First-principles data

hexagonal yttrium gallium aluminum nitride YGaAlN3 in P63mc, No. 186, on the lattice of ScGaAlN3
functional: hybrid DFT (HSE06)
calculated electronic band gap: 3.41 eV